Computed values

At the r2SCAN+rVV10 level, an unsupported (10-10) nanosheet of 6 cation layers taken from the wurtzite polymorph of ZnO (P6_3mc) (bare) (remark: not checked against measurements) shows a surface stress σ_s parallel to the 3.23 Å side of the cell (+ tensile, − compressive) of -1.49 N/m, a surface stress perpendicular to the 3.23 Å cell edge (tensile positive) of -1.17 N/m and a magnitude of the shear component of the surface stress along the 3.23 Å axis of 0.00 N/m.